Calculations on La$_2$TaNb$_3$Ir$_4$ in C222 with r²SCAN yield a mean distance from Nb to its 4 nearest neighbours of 2.585 Å.
Calculations on Hf$_2$Ta$_3$NbC$_4$ in C2 with r²SCAN yield a mean distance from Nb to its 4 nearest neighbours of 2.191 Å and a mean distance from Ta to its 4 nearest neighbours of 2.175 Å.
With r²SCAN, we obtain for Ca$_2$TaNbO$_7$ in Cm a mean distance from Nb to its 4 nearest neighbours of 1.874 Å and a mean distance from Ta to its 4 nearest neighbours of 1.880 Å.